Simulation summary

At the r²SCAN level, the V_Rh–P complex in Rh-Al compound RhAl in Pm-3m (P adjacent to 8 Al and 6 Rh) shows a closest P-Al contact of 2.60 angstrom, a closest P-Rh contact of 3.01 angstrom and a distance from P to the nearest ideal Rh lattice site (vacant) of 0.00 angstrom.

According to r²SCAN, phosphorus interstitial migration in Au-Al compound AuAl2 in Fm-3m (P on an Au site with the Au atom pushed out at rest, highest saddle for 3D diffusion, P coordinated by 3 Al and 3 Au, host Al displaced from lattice sites) has a closest P-Al contact of 2.28 angstrom, a closest P-Au contact of 2.40 angstrom and a distance from P to the nearest ideal Al lattice site (vacant) of 0.94 angstrom.